Relaxed structures from a DFT study of W on Te's site in free-standing monolayer 2H-MoTe2

They can include metastable forms and reference structures, such as a clean host or a free molecule. Learned potentials proposed many of the starting structures, and made any amorphous part.

A slab (Mo81Te161W, charge -2, net moment 2 μB), relaxed in r2SCAN+rVV10:
243
Lattice="31.8562 0 0 -15.9281 27.5883 0 0 0 20" pbc="T T F"
Te 1.811 5.344 8.044
Te 13.976 26.415 8.04
Te 3.571 2.036 8.229
Te 12.301 23.417 8.245
Te -14.135 26.545 8.227
Te 0.109 1.982 8.261
Te 7.073 2.047 8.331
Te 24.806 2.029 8.325
Te 28.391 2.011 8.29
Te -1.704 5.062 8.291
Te 5.312 5.129 8.285
Te 8.858 5.105 8.326
Te -3.512 8.157 8.327
Te 0.001 8.247 8.285
Te 7.096 8.199 8.3
Te 10.634 8.172 8.337
Te 3.569 8.293 8.25
Te 12.403 11.234 8.341
Te -1.773 11.273 8.327
Te 1.767 11.309 8.295
Te 5.319 11.295 8.305
Te 8.859 11.253 8.323
Te -0.014 14.341 8.338
Te 3.529 14.344 8.322
Te 7.075 14.325 8.32
Te 10.621 14.303 8.33
Te 14.17 14.294 8.34
Te 1.748 17.393 8.341
Te 5.287 17.382 8.329
Te 8.828 17.362 8.318
Te 12.382 17.354 8.32
Te 15.937 17.357 8.333
Te 3.508 20.442 8.34
Te 7.039 20.424 8.319
Te 10.575 20.399 8.3
Te 14.145 20.408 8.295
Te 17.707 20.429 8.321
Te -12.393 23.505 8.328
Te 5.271 23.495 8.335
Te 8.787 23.469 8.29
Te 15.912 23.489 8.281
Te 10.556 26.53 8.28
Te -10.596 26.554 8.3
Te 7.048 26.553 8.323
Te 10.616 2.042 8.359
Te 14.16 2.042 8.371
Te 17.707 2.041 8.371
Te 21.256 2.038 8.364
Te 12.399 5.103 8.357
Te 15.946 5.101 8.371
Te 19.497 5.099 8.372
Te 23.052 5.091 8.364
Te 26.616 5.07 8.354
Te 24.815 8.145 8.365
Te 14.178 8.165 8.357
Te 17.725 8.161 8.37
Te 21.272 8.155 8.375
Te -5.294 11.226 8.366
Te 15.949 11.227 8.358
Te 19.493 11.223 8.369
Te 23.031 11.219 8.373
Te -7.072 14.298 8.371
Te -3.546 14.319 8.357
Te 17.716 14.292 8.355
Te 21.254 14.293 8.369
Te -8.845 17.369 8.37
Te -5.316 17.377 8.371
Te -1.787 17.389 8.359
Te 19.479 17.363 8.354
Te -10.618 20.439 8.356
Te -7.084 20.44 8.371
Te -3.554 20.446 8.371
Te -0.023 20.449 8.36
Te -8.851 23.502 8.361
Te -5.319 23.507 8.372
Te -1.787 23.509 8.371
Te 1.744 23.506 8.357
Te -7.082 26.569 8.362
Te -3.547 26.569 8.372
Te -0.01 26.569 8.37
Te 3.523 26.566 8.355
Mo 1.865 3.389 9.875
Mo 15.696 27.345 9.873
Mo 0.092 6.165 10.019
Mo 3.528 6.244 10.012
Mo 14.054 24.476 10.007
Mo 12.405 27.491 10.015
Mo 7.059 0 10.134
Mo -1.62 2.979 10.076
Mo 23.051 3.042 10.146
Mo 26.612 2.995 10.107
Mo 5.271 3.08 10.071
Mo 8.836 3.072 10.132
Mo -3.446 6.11 10.109
Mo 10.619 6.132 10.132
Mo 24.834 6.098 10.15
Mo 7.082 6.156 10.087
Mo -5.267 9.17 10.147
Mo -1.765 9.226 10.108
Mo 5.327 9.25 10.084
Mo 8.855 9.209 10.112
Mo 12.399 9.194 10.137
Mo 1.793 9.267 10.068
Mo -3.526 12.275 10.145
Mo 0.004 12.293 10.118
Mo 3.539 12.301 10.105
Mo 7.086 12.288 10.112
Mo 10.625 12.263 10.124
Mo 14.169 12.255 10.139
Mo -1.776 15.345 10.147
Mo 5.304 15.343 10.121
Mo 8.843 15.33 10.119
Mo 12.39 15.32 10.122
Mo 15.935 15.318 10.135
Mo 1.764 15.352 10.13
Mo -0.012 18.405 10.15
Mo 3.523 18.402 10.134
Mo 7.063 18.389 10.119
Mo 10.599 18.373 10.108
Mo 14.15 18.38 10.107
Mo 17.697 18.392 10.128
Mo 8.814 21.438 10.101
Mo 12.351 21.416 10.079
Mo 15.908 21.442 10.082
Mo 1.753 21.462 10.149
Mo 5.285 21.45 10.127
Mo 19.455 21.465 10.129
Mo -10.629 24.54 10.132
Mo 3.52 24.52 10.145
Mo 7.054 24.504 10.114
Mo 10.57 24.467 10.063
Mo 17.666 24.548 10.068
Mo -12.345 27.563 10.082
Mo 5.305 27.57 10.142
Mo 8.825 27.569 10.105
Mo 10.612 0.005 10.159
Mo 14.153 0.001 10.166
Mo 12.385 3.065 10.156
Mo 15.935 3.06 10.164
Mo 19.486 3.055 10.161
Mo 14.168 6.126 10.154
Mo 17.721 6.12 10.164
Mo 21.276 6.109 10.164
Mo 15.946 9.186 10.154
Mo 19.494 9.181 10.164
Mo 23.046 9.174 10.164
Mo 21.258 12.247 10.164
Mo -7.061 12.251 10.162
Mo 17.715 12.251 10.154
Mo -8.841 15.323 10.163
Mo -5.307 15.332 10.162
Mo 19.477 15.321 10.152
Mo -10.62 18.395 10.153
Mo -7.083 18.397 10.165
Mo -3.548 18.403 10.163
Mo -8.857 21.461 10.157
Mo -5.319 21.465 10.167
Mo -1.783 21.465 10.163
Mo -7.088 24.528 10.16
Mo -3.55 24.527 10.168
Mo -0.013 24.525 10.162
Mo 1.767 27.584 10.16
W 0.574 1.712 11.111
Te 3.377 2.087 11.847
Te 1.802 5.188 11.848
Te 5.257 5.151 11.831
Te 0.038 8.18 11.844
Te 15.865 23.525 11.826
Te 10.633 26.53 11.84
Te 14.106 26.498 11.844
Te -14.278 26.684 11.845
Te 28.483 1.946 11.851
Te 21.274 2.026 11.938
Te 24.847 2.004 11.918
Te 7.011 2.072 11.901
Te 10.591 2.057 11.941
Te -1.603 5.013 11.853
Te 26.657 5.044 11.899
Te 8.817 5.125 11.91
Te 12.378 5.115 11.94
Te 23.068 5.078 11.945
Te -3.471 8.132 11.921
Te 24.833 8.137 11.946
Te 3.548 8.224 11.861
Te 7.068 8.19 11.888
Te 10.61 8.18 11.918
Te 14.162 8.173 11.941
Te -5.276 11.217 11.939
Te -1.746 11.244 11.921
Te 8.845 11.247 11.909
Te 12.389 11.241 11.926
Te 15.936 11.236 11.94
Te 1.779 11.264 11.899
Te 5.311 11.267 11.895
Te -3.532 14.307 11.947
Te 0.004 14.318 11.926
Te 3.538 14.322 11.915
Te 7.076 14.317 11.914
Te 10.616 14.308 11.914
Te 14.158 14.306 11.924
Te 17.7 14.303 11.939
Te -1.774 17.379 11.949
Te 1.764 17.38 11.935
Te 5.301 17.376 11.92
Te 8.838 17.369 11.912
Te 12.381 17.371 11.906
Te 15.919 17.376 11.914
Te 19.456 17.377 11.936
Te -0.009 20.442 11.949
Te 3.529 20.437 11.934
Te 7.065 20.43 11.912
Te 10.596 20.422 11.891
Te 14.139 20.438 11.882
Te -10.645 20.453 11.939
Te 17.667 20.456 11.906
Te -12.448 23.545 11.898
Te -8.88 23.516 11.941
Te 1.761 23.501 11.947
Te 5.301 23.492 11.923
Te 8.833 23.481 11.894
Te 12.349 23.469 11.856
Te 7.087 26.543 11.918
Te -10.649 26.583 11.935
Te -7.108 26.585 11.942
Te 3.542 26.558 11.945
Te 14.152 2.048 11.954
Te 17.711 2.039 11.954
Te 15.937 5.106 11.952
Te 19.499 5.095 11.955
Te 17.716 8.165 11.953
Te 21.274 8.153 11.955
Te 19.484 11.229 11.953
Te 23.034 11.22 11.956
Te -7.069 14.297 11.955
Te 21.244 14.299 11.951
Te -8.857 17.374 11.953
Te -5.314 17.374 11.957
Te -7.095 20.444 11.957
Te -3.55 20.443 11.959
Te -5.327 23.511 11.96
Te -1.781 23.507 11.959
Te -3.554 26.575 11.958
Te -0.005 26.568 11.957
